1. monoclinic O2Zr (P2_1/c), Ti-on-Zr substitution (TiZr): r2SCAN, against HSE06's band edges depth of the donor charge transition level from the CBM 4.50 eV, acceptor level above the VBM 4.03 eV, trap depth of the deepest defect level, relative to the nearest band edge 1.18 eV, defect emission peak energy 3.17 eV, classical capture barrier 2.92 eV
2. orthorhombic CaO3Ti, Bi-on-Ti substitution (BiTi): r2SCAN, against HSE06's band edges depth of the donor charge transition level from the CBM 1.12 eV, acceptor level above the VBM 2.80 eV, trap depth of the deepest defect level, relative to the nearest band edge 1.12 eV
3. Zn3TeS2 (Cc), interstitial Na: r2SCAN, against HSE06's band edges depth of the donor charge transition level from the CBM 0.05 eV, acceptor level above the VBM 2.53 eV, trap depth of the deepest defect level, relative to the nearest band edge 0.05 eV
4. AlInN2 (Pna2_1), Li interstitial (Li(i)): a hydrogen-like model (on r2SCAN's band mass) (remark: a hydrogen-like estimate) depth of the donor charge transition level from the CBM 0.03 eV, trap depth of the deepest defect level, relative to the nearest band edge 0.03 eV
5. N2OTi2 (P1), Co-on-Ti substitution (CoTi): r2SCAN, against HSE06's band edges depth of the donor charge transition level from the CBM 1.00 eV, acceptor level above the VBM 1.10 eV, trap depth of the deepest defect level, relative to the nearest band edge 1.00 eV
6. Sn(CO3)2 (R-3), interstitial H: r2SCAN+rVV10, against HSE06's band edges depth of the donor charge transition level from the CBM 1.10 eV, acceptor level above the VBM 3.97 eV, trap depth of the deepest defect level, relative to the nearest band edge 1.10 eV, ΔE_form(H_i, q = +1) at the VBM -2.19 eV
7. wurtzite GaN, Si-on-N substitution (SiN): r2SCAN, against HSE06's band edges depth of the donor charge transition level from the CBM 1.94 eV, acceptor level above the VBM 1.82 eV, trap depth of the deepest defect level, relative to the nearest band edge 1.38 eV
8. MgS4Zn3 (P-43m), As-on-S substitution (AsS): r2SCAN, against HSE06's band edges depth of the donor charge transition level from the CBM 2.95 eV, acceptor level above the VBM 1.52 eV, trap depth of the deepest defect level, relative to the nearest band edge 1.52 eV
9. Bi7O18Ta3 (P1), H interstitial (H(i)): r2SCAN, against HSE06's band edges depth of the donor charge transition level from the CBM 0.80 eV, trap depth of the deepest defect level, relative to the nearest band edge 0.80 eV, acceptor level above the VBM 2.87 eV, formation energy of H_i⁺ at the VBM relative to H2 gas -1.59 eV
10. Cu2Ga2STe3 (C2), Co-on-Cu substitution (CoCu): r2SCAN+rVV10, against HSE06's band edges depth of the donor charge transition level from the CBM 1.06 eV, trap depth of the deepest defect level, relative to the nearest band edge 0.41 eV, defect emission peak energy 0.92 eV, classical capture barrier 1.42 eV
11. AgAlCd2Te4 (I-42m), Cr-on-Al substitution (CrAl): r2SCAN+rVV10, against HSE06's band edges depth of the donor charge transition level from the CBM 1.43 eV, acceptor level above the VBM 0.99 eV, trap depth of the deepest defect level, relative to the nearest band edge 0.84 eV
12. Al7BN8 (Cm), O interstitial (O(i)): r2SCAN, against HSE06's band edges depth of the donor charge transition level from the CBM 3.16 eV, acceptor level above the VBM 3.03 eV, trap depth of the deepest defect level, relative to the nearest band edge 2.05 eV